With LAK on r²SCAN geometries, we obtain for an O atom (bonded to 2 Ga and 1 Zn; 3.32 Å from the defect) at interstitial H (charge +1; as a hydroxyl; nearest metals In at 2.5 Å, Ga at 2.6 Å, Ga at 2.7 Å, Zn at 2.7 Å and In at 3.0 Å) in amorphous InGaZnO$_{4}$ (a-InGaZnO$_{4}$) (remark: such values missed their lab check; a learned potential made the glass) a C_Q (e²qQ/h) of ¹⁷O of 4.42 MHz.